DFT results

| compound | symmetry | system | functional | result |
|---|---|---|---|---|
| CdZn<sub>2</sub>SeTe<sub>2</sub> | #3 | -1.2% strain applied along the [010] axis | HSE | longest distance from Te to its first shell of neighbours 2.839 Å; mean transverse strain 0.416 % |
| Rb<sub>4</sub>Au<sub>4</sub>Se<sub>2</sub>TeS | #44 | pressure: 2 GPa | r²SCAN | longest distance from Te to its first shell of neighbours 2.580 Å; change in volume -10.11 % |